Computed values

Crystal & System & Functional & Remark & Result \\
\hline
adsorbate-free Pd(111) & C atom (in C5MoO5; bonded to O, and to 3 Pd of the surface) of reacted Mo(CO)6 (split into C5MoO5 (on Pd) and CO (on Pd)), coverage 0.95 per nm² & r2SCAN+rVV10 & other products may be lower & bond length d(C-O) 1.21 Å; d$_{min}$(C_ads–Pd_surf) 2.00 Å; distance from C to the farthest surface Pd atom bonded to it 2.07 Å; height relative to the topmost heavy atom of the surface before adsorption 1.3 Å \\
adsorbate-free Ir(111) & C atom (bonded to O and 2 C; one of 3 alike) of intact adsorbed Ir(acac)3, coverage 0.63 per nm² & r2SCAN+rVV10 & - & bond length d(C-O) 1.28 Å; shortest C-C bond distance 1.39 Å; max. C-C bond distance 1.50 Å; height relative to the topmost heavy atom of the surface before adsorption 5.5 Å \\
m-HfO$_{2}$ & C dopant on an O site paired with a La dopant on a Hf site, charge 0, at a 4-fold site of O, C1 symmetry & r²SCAN & - & carbon–oxygen bond distance in the defect center 1.413 Å; net μ$_{spin}$ 1 Bohr magnetons \\
bare Al(111) & C atom (in CO; bonded to O, and to Al of the surface; one of 2 alike) of the adsorbed product of the step W(CO)5* → W(CO)4* + CO* (earlier: W(CO)6 dissociates at its bond to CO), coverage 0.91 per nm² & r2SCAN+rVV10 & the product may have lower forms & bond length d(C-O) 1.14 Å; bond length between adsorbate C and surface Al 2.01 Å; height relative to the topmost heavy atom of the surface before adsorption 2.0 Å \\
clean, dimerized Si$_{0.5}$Ge$_{0.5}$(100) with p(2x2) dimer buckling & C atom (in C5MoO5; bonded to O and Mo; one of 5 alike) of reacted Mo(CO)6 (split into C5MoO5 (on Ge and Si) and CO (on Si)), coverage 0.82 per nm² & r2SCAN+rVV10 & one random arrangement of the alloy; other products may be lower & bond length d(C-O) 1.14 Å; bond length d(C-Mo) 2.06 Å; height relative to the topmost heavy atom of the surface before adsorption 2.3 Å \\
pristine (0001) facet of hexagonal-phase La$_{2}$O$_{3}$ & C atom (bonded to O and 2 C) of intact adsorbed hexafluoroacetylacetone (enol), coverage 0.83 per nm² & r2SCAN+rVV10 & - & bond length d(C-O) 1.29 Å; shortest C-C bond distance 1.36 Å; max. C-C bond distance 1.53 Å; height relative to the topmost heavy atom of the surface before adsorption 2.1 Å \\
fluorinated bixbyite In2O3(111), with 3.4 bridging F per nm² & C atom (in C5HF6O2; bonded to O and 2 C; one of 2 alike) of reacted hexafluoroacetylacetone (enol) (split into C5HF6O2 (on In) and H (on O)), coverage 0.56 per nm² & r2SCAN+rVV10 & other products may be lower & bond length d(C-O) 1.26 Å; shortest C-C bond distance 1.39 Å; max. C-C bond distance 1.53 Å; height relative to the topmost heavy atom of the surface before adsorption 1.2 Å \\
adsorbate-free W(110) & C atom (in CO; bonded to O, and to W of the surface) of the adsorbed product of the step W(CO)5* → W(CO)4* + CO* (earlier: W(CO)6 dissociates at its bond to CO), coverage 0.88 per nm² & r2SCAN+rVV10 & the product may have lower forms & bond length d(C-O) 1.15 Å; bond length between adsorbate C and surface W 2.03 Å; height relative to the topmost heavy atom of the surface before adsorption 2.0 Å \\
clean diamond(100)-(2×1) surface with symmetric dimers & C atom (in C5H7O2; bonded to O and 2 C, and to C of the surface) of reacted acetylacetone (enol) (split into C5H7O2 (on C) and H (on C)), coverage 0.99 per nm² & r2SCAN+rVV10 & other products may be lower & bond length d(C-O) 1.47 Å; shortest C-C bond distance 1.50 Å; max. C-C bond distance 1.57 Å; C–C bond length to the surface 1.58 Å; height relative to the topmost heavy atom of the surface before adsorption 1.6 Å \\